Simulation summary

At the r²SCAN+U level, MnRuBr6 in P-31m shows a net spin moment of 0.4 μB per atom. At the PBE level, OsLi$_4$O$_6$ in C2/m shows a net spin moment of 0.0 μB per atom. At the HSE06+D3 level, Be$_2$CuKAs$_2$ in R$\bar{3}$m shows a net spin moment of 0.0 μB per atom. At the r²SCAN+D4 level, C$_3$H$_6$S$_3$ in Pmn2$_1$ shows a net spin moment of 0.0 μB per atom. At the r2SCAN level, PbCs in P4$_2$/nnm shows a net spin moment of 0.0 μB per atom. At the r²SCAN+rVV10 level, K$_{35}$F$_{39}$ in P$\bar{1}$ shows a net spin moment of 0.0 μB per atom. According to r2SCAN, SnCdCa$_2$S$_4$ in Pmm2 has a net spin moment of 0.0 μB per atom. At the PBE level, SiO2 in I-4 shows a net spin moment of 0.0 μB per atom.